DFT results

According to LAK with a full core hole on r²SCAN geometries, an O atom (neighbours Ga at 1.91 Å (which has 5 O), Ga at 1.92 Å (4 O), Ga at 1.96 Å (4 O); 2.16 Å from the defect) at an O vacancy (charge +2; the missing O was bonded to 3 Ga; nearest metals Ga at 1.9 Å, Ga at 2.4 Å, Ga at 2.7 Å, Ga at 3.0 Å and Ga at 3.2 Å) in amorphous Ga2O3 (1 eV broadening, energy scale calibrated to ZnO's measured peak) (remark: such values missed their lab check; a learned potential made the glass) has an onset of the O K-edge absorption (where the cross-section reaches 0.25 Mb) of 532.73 eV, a centroid of the O K-edge absorption (over 528 to 548 eV) of 538.45 eV, a peak energy of the O K-edge absorption (1st of 3 peaks) of 534.1 eV, a peak energy of the O K-edge absorption (2nd of 3 peaks) of 537.5 eV and a peak energy of the O K-edge absorption (3rd of 3 peaks) of 541.7 eV.
According to r²SCAN with half a core hole, an O atom (of a hydroxyl; neighbours Ga at 1.89 Å (which has 4 O), Ga at 1.89 Å (4 O); H at 0.973 Å; 0.97 Å from the defect) at interstitial H (charge +1; as a hydroxyl; nearest metals Ga at 2.4 Å, Ga at 2.4 Å, Ga at 2.8 Å, Ga at 3.0 Å and Ga at 3.1 Å) in a-GaZnO (Ga:Zn = 5:1) (broadening = 1 eV, energy calibrated to expt. ZnO peak) (remark: such values missed their lab check; a learned potential made the glass) has an onset of the O K-edge absorption (where the cross-section reaches 0.25 Mb) of 535.28 eV, a centroid of the O K-edge absorption (over 528 to 548 eV) of 540.51 eV and a peak energy of the O K-edge absorption (the only peak) of 539.3 eV.
At the LAK with a full core hole on r²SCAN geometries level, an O atom (neighbours Ga at 1.85 Å (which has 4 O), Ga at 1.88 Å (4 O), Ga at 1.97 Å (4 O); 2.48 Å from the defect) at an O vacancy (charge +2; the missing O was bonded to 4 Ga; nearest metals Ga at 2.1 Å, Ga at 2.3 Å, Ga at 2.4 Å, Ga at 2.7 Å and Ga at 3.1 Å) in amorphous In-Ga oxide (In:Ga = 1:5) (1 eV broadening, energy scale calibrated to ZnO's measured peak) (remark: such values missed their lab check; a learned potential made the glass; includes a lasting rearrangement of the glass) shows an onset of the O K-edge absorption (where the cross-section reaches 0.25 Mb) of 532.70 eV, a centroid of the O K-edge absorption (over 528 to 548 eV) of 538.63 eV, a peak energy of the O K-edge absorption (1st of 4 peaks) of 534.4 eV, a peak energy of the O K-edge absorption (2nd of 4 peaks) of 536.8 eV, a peak energy of the O K-edge absorption (3rd of 4 peaks) of 541.0 eV and a peak energy of the O K-edge absorption (4th of 4 peaks) of 546.1 eV.
According to LAK with a full core hole on r²SCAN geometries, an O atom (neighbours Zn at 1.91 Å (which has 4 O), Zn at 1.94 Å (4 O), Zn at 1.97 Å (4 O), Zn at 2.01 Å (4 O)) in a-InZnO (In:Zn = 1:2) (non-defective cell, melt-quench realization 2, spectrum broadened by 1 eV, photon energies calibrated using the experimental ZnO peak) (remark: such values missed their lab check; a learned potential made the glass) has an onset of the O K-edge absorption (where the cross-section reaches 0.25 Mb) of 532.45 eV, a centroid of the O K-edge absorption (over 528 to 548 eV) of 538.81 eV, a peak energy of the O K-edge absorption (1st of 2 peaks) of 535.2 eV and a peak energy of the O K-edge absorption (2nd of 2 peaks) of 544.8 eV.
At the r²SCAN with a full core hole level, an O atom (neighbours Ga at 1.81 Å (which has 4 O), Zn at 2.01 Å (4 O), In at 2.08 Å (5 O)) in reduced-density amorphous InGaZnO4 (ρ = 5.24 g cm⁻³) (non-defective cell, melt-quench realization 8, spectrum broadened by 1 eV, photon energies calibrated using the experimental ZnO peak) (remark: such values missed their lab check; a learned potential made the glass) shows an onset of the O K-edge absorption (where the cross-section reaches 0.25 Mb) of 531.71 eV, a centroid of the O K-edge absorption (over 528 to 548 eV) of 538.60 eV, a peak energy of the O K-edge absorption (1st of 5 peaks) of 534.4 eV, a peak energy of the O K-edge absorption (2nd of 5 peaks) of 536.7 eV, a peak energy of the O K-edge absorption (3rd of 5 peaks) of 538.4 eV and a peak energy of the O K-edge absorption (4th of 5 peaks) of 542.5 eV.